Calculated properties

| compound | system | theory | remark | result |
|---|---|---|---|---|
| the reaction Ta((CH3)3CNH)(NH)* → Ta((CH3)3CN)(NH)* + H* on N-terminated ε-TaN(10-11) | - | RPBE//rev-vdW-DF2 | this method puts whole depositions too far uphill | Δ_rE for separately adsorbed species -0.72 eV |
| Si-I | complex formed by Ge on a lattice site and a C interstitial defect, charge +1, spin 1/2, about Cs symmetry, nucleus: Si with 4 Si at 2.34 to 2.36 Å, 3.28 Å from the atom with the most spin, mean of 2 alike | HSE | sensitive to the k-mesh; rough, as it's sensitive to the k-mesh; the isotropic part lacks core polarization | ²⁹Si HFC A_xx (principal value of smallest magnitude) -21.6 MHz; median-magnitude eigenvalue of A(²⁹Si) -22.3 MHz; ²⁹Si HF tensor principal value A_ii (largest in magnitude) -37.0 MHz |